{"compound": "Ca2SiS4", "space_group": "Fddd", "system": "yttrium on the calcium site (YCa), 1 of 8 replaced", "method": "r2SCAN", "remark": "doubtful: the moment doesn't fit the electron count, so bands are partly filled on this k-mesh", "cell spin magnetic moment [μ_B]": 0.704, "maximum site-projected spin moment [μ_B]": 0.165}
{"compound": "Ta2O5", "space_group": "Pmmn", "system": "cerium on the tantalum site (CeTa), 12.5% Ce substitution", "method": "PBEsol+U", "remark": "doubtful: the moment doesn't fit the electron count, so bands are partly filled on this k-mesh", "cell spin magnetic moment [μ_B]": 0.626, "maximum site-projected spin moment [μ_B]": 0.072}
{"compound": "Pb2HfRuO6", "space_group": "I4/m", "system": "neutral missing oxygen atom (VO) (site 2 of 2), 30-atom simulation cell, with respect to the elemental phases", "method": "r2SCAN", "defect formation energy [eV]": 4.14}
{"compound": "SrYPb6", "space_group": "Fm-3m", "method": "r2SCAN", "bulk modulus B [GPa]": 47}
{"compound": "PtNi3Al4", "space_group": "I4/mmm", "system": "neutral nickel-on-platinum antisite defect (NiPt), periodic cell with 32 atoms", "method": "HSE06", "average DOS within approximately ±0.4 eV of the Fermi level [states/eV per atom]": 0.298}
{"compound": "MnTiF6", "space_group": "Fm-3m", "system": "chlorine on the fluorine site (ClF), 1 of 24 replaced", "method": "HSE06", "energy of substitution [eV]": 2.76}
{"compound": "In3AlGaP2As3", "space_group": "Pm", "method": "r2SCAN", "cell volume per atom [Å³ per atom]": 25.0}
{"compound": "Zr3Rh2PdIn3", "space_group": "P-62m", "method": "r2SCAN", "average DOS within approximately ±0.4 eV of the Fermi level [states/eV per atom]": 0.477}
{"compound": "ZrCo2Al", "space_group": "Pm-3m", "method": "PBEsol", "C44 [GPa]": 73.91, "maximum site-projected spin moment [μ_B]": 0.548, "Poisson's ratio νH in the Hill approximation": 0.335, "speed of sound (longitudinal, polycrystalline) [km/s]": 5.694, "transverse sound velocity vt of the polycrystalline aggregate [km/s]": 2.834, "Debye characteristic temperature from elastic data [K]": 397.0}
{"compound": "K2AuAgO4", "space_group": "Pm", "system": "mercury on the silver site (HgAg), 1 of 4 replaced", "method": "rMS-RPBEl", "cell spin magnetic moment [μ_B]": 0.999, "maximum site-projected spin moment [μ_B]": 0.200}
{"compound": "Y2VIr3", "space_group": "R-3m", "system": "molybdenum on the vanadium site (Mo_{V}), 1 of 4 replaced", "method": "PBEsol", "energy of substitution [eV]": 0.61}
{"compound": "beta-Cr2N", "system": "indium on the chromium site (InCr), 1 of 18 replaced", "method": "SCAN", "average DOS within approximately ±0.4 eV of the Fermi level [states/eV per atom]": 0.989}
{"compound": "Ca2Pt2Sn (1 0 0)", "space_group": "Immm", "system": "4.4 Å slab", "method": "r2SCAN+SOC", "average DOS within approximately ±0.2 eV of the Fermi level [states/eV per atom]": 0.765}
{"compound": "V3TeSe", "space_group": "Cmcm", "method": "PET-OMat-S (machine-learned potential)", "remark": "doubtful: it includes the strain energy of another functional's geometry", "energy relative to the composition-weighted average of V3Te2 and V3Se2 in their I4/mmm forms [meV/atom]": -7.825}
{"compound": "TaRhNiZn (1 0 0)", "space_group": "I-4m2", "system": "7.7 Å slab", "method": "PBEsol", "average DOS within approximately ±0.2 eV of the Fermi level [states/eV per atom]": 0.638}
{"compound": "SnGeSi4N8", "space_group": "Pm", "method": "PBEsol", "cell volume per atom [Å³ per atom]": 11.6}
{"compound": "CuHg2GaS4", "space_group": "I-4", "method": "BEEF-vdW", "C33 [GPa]": 68.36, "C44 [GPa]": 30.21, "Poisson's ratio νH in the Hill approximation": 0.331}
{"compound": "Au2Cu2SnBi (1 0 0)", "space_group": "I4mm", "system": "8.4 Å slab", "method": "PBEsol", "work function [eV]": 4.46}
{"compound": "Ge2SeTe", "space_group": "R3m", "system": "atomically thin sheet, 1L", "method": "LDA+SOC", "remark": "doubtful", "ionisation energy [eV]": 4.18}
{"compound": "4H-Ag", "space_group": "P63/mmc", "system": "(10-11) surface, 6.6 Å film", "method": "r2SCAN", "surface energy σ [J m⁻²]": 1.00, "measured": "Ag (Fm-3m): mean surface energy = 1.13 J/m² (solid-vapor interface)"}
{"compound": "Cu2MoSe4", "space_group": "I-42m", "system": "atomically thin sheet, N = 2 layers", "method": "r2SCAN+rVV10", "me* [mₑ]": 0.96}
{"compound": "TiTaCr4", "space_group": "F-43m", "method": "r2SCAN+rVV10", "average DOS within approximately ±0.4 eV of the Fermi level [states/eV per atom]": 0.667}
{"compound": "Ag4Sc4Cd3InAl4", "space_group": "Immm", "method": "PBEsol", "cell volume per atom [Å³ per atom]": 18.7}
{"compound": "TaMnGe", "space_group": "P-62m", "method": "HSE03", "average DOS within approximately ±0.4 eV of the Fermi level [states/eV per atom]": 0.394, "degree of spin polarisation around EF [%]": 25.06, "maximum site-projected spin moment [μ_B]": 3.512}